vdW-DF-C09 predicts that cubic Mg₂RuH₆ (Fm-3m) has a calculated band gap of 3.1 eV.
HSE06 predicts that a (010) slab of orthorhombic HfNb₂P (Cmcm) (9.8 Å film) has a calculated band gap of 0.0 eV.
PBEsol gives tetragonal Zr₄WZn₃ (P4/mmm) a calculated band gap of 0.0 eV.
HISS predicts that monoclinic InGa₄As₄Sb (Cm) has a calculated band gap of 1.0 eV.